Calculations on Ba2SbSnAs [P21/m] with optPBE-vdW yield a theoretical band-gap energy of 0.00 eV. With r2SCAN, we obtain for AgAuGeO<sub>2</sub> [C2/c] a theoretical band-gap energy of 1.24 eV. With HSE06, we obtain for CoRuCuAl<sub>2</sub> [Pmn2<sub>1</sub>] (2/2 superlattice) (remark: doubtful: it includes the strain energy of another functional's geometry) an E<sub>form</sub> of -0.41 eV atom⁻¹. Calculations on Nb<sub>4</sub>Cr<sub>2</sub>IrRh [P4/mmm] (2/2 superlattice) with PBEsol yield a mean atomic volume of 15.0 A^3/atom. Calculations on Sr<sub>2</sub>La<sub>2</sub>CoRh [C2/m] (2/2 superlattice) with HSE06 yield an E<sub>form</sub> of -0.14 eV atom⁻¹. With HSE06, we obtain for TlAgS [P4/nmm] a photon energy at which the absorption coefficient reaches 10 μm⁻¹ of 2.173 eV, a reflectivity R(λ = 589 nm) of 30.05 %, a refractive index at 589 nm of 3.372, an absorption index k at 589 nm of 0.409, a refractive index at 193 nm of 1.999 and an absorption index k at 193 nm of 1.893. Calculations on NbVTe4 [P-3m1] (1 + 1 superlattice) with HSE06+D3(BJ) yield a theoretical band-gap energy of 0.00 eV. Calculations on NaCaCl3 [R3c] with HSE06 yield a density ρ of 2.099 g cm⁻³, a mean NN distance of 2.743 Å, a cell parameter a of 7.011 Å, a lattice parameter c of 18.89 Å and an average distance d<sub>avg</sub> from Na to the 6 nearest atoms of 2.846 Å. With CAM-B3LYP, we obtain for ZnCd5Se2Te4 [P3m1] a theoretical band-gap energy of 3.60 eV. With PBEsol, we obtain for Ba<sub>2</sub>AgAuIn [Pmmn] (2/2 superlattice) a theoretical band-gap energy of 0.00 eV. With r2SCAN, we obtain for TaMoRh<sub>2</sub> [P4/mmm] (1/1 superlattice) a density ρ of 13.27 g cm⁻³, a mean NN distance of 2.750 Å, a cell parameter a of 2.789 Å, a lattice parameter c of 7.765 Å, an average distance d<sub>avg</sub> from Ta to the 12 nearest atoms of 2.795 Å and an average distance d<sub>avg</sub> from Mo to the 12 nearest atoms of 2.754 Å. Calculations on NbMoAs<sub>2</sub> [Imm2] (1/1 superlattice) with r2SCAN yield an E<sub>form</sub> of -0.53 eV atom⁻¹. Calculations on cubic zinc sulphide with PBEsol yield a hole effective mass (harmonic mean over directions) of 0.355 m0. As measured, it has a hole mass of 0.59 m_e (zincblende, 300 K). With PBEsol, we obtain for B2 NiGa [Pm-3m] a density ρ of 8.994 g cm⁻³, a mean NN distance of 2.488 Å, a cell parameter a of 2.873 Å and an average distance d<sub>avg</sub> from Ni to the 8 nearest atoms of 2.488 Å. Experimentally, it has a = 2.879 Å (β, CsCl type). Calculations on LaRhPdBiAs [P4/nmm] with r2SCAN yield a density ρ of 9.704 g cm⁻³, a mean NN distance of 2.732 Å, a cell parameter a of 4.585 Å, a lattice parameter c of 10.29 Å and an average distance d<sub>avg</sub> from Bi to the 5 nearest atoms of 2.738 Å. Calculations on Cs<sub>2</sub>LaScCd<sub>2</sub>S<sub>6</sub> [C2/m] (1/1 superlattice) with TPSS yield a hole effective mass (harmonic mean over directions) of 1.282 m0 and a median optical excitation energy of 5.674 eV. Calculations on TiAlRu [Pmmm] (1/1 superlattice) with PBEsol yield a theoretical band-gap energy of 0.00 eV. Calculations on La<sub>2</sub>VWN<sub>4</sub> [Pmmm] (3/3 superlattice) with HSE06 yield a mean atomic volume of 13.8 A^3/atom. Calculations on LaIrPdSb<sub>2</sub> [P4/nmm] with optB88-vdW (remark: doubtful: it includes the strain energy of another functional's geometry) yield an E<sub>form</sub> of -0.69 eV atom⁻¹. With optB86b-vdW, we obtain for CaUSi<sub>4</sub> [I-4m2] (1/1 superlattice) a magnetic moment per atom of 0.34 μB per atom. With PBEsol, we obtain for strontium carbide [C2/m] a theoretical band-gap energy of 2.25 eV. With PBEsol, we obtain for La<sub>2</sub>AgAuO<sub>4</sub> [P-1] (1/1 superlattice) a CBM effective mass of 0.55 m0. Calculations on La2Au8InAg [P-4m2] (2 + 2 superlattice) with HSE06 yield an electronic DOS in a window of about ±0.4 eV centered on the Fermi energy of 0.360 states/eV per atom. Calculations on Li<sub>2</sub>GeSe<sub>3</sub> [Cc] with PET-OMAD-S (machine-learned potential) yield a Θ<sub>D</sub> (elastic) of 189.5 K.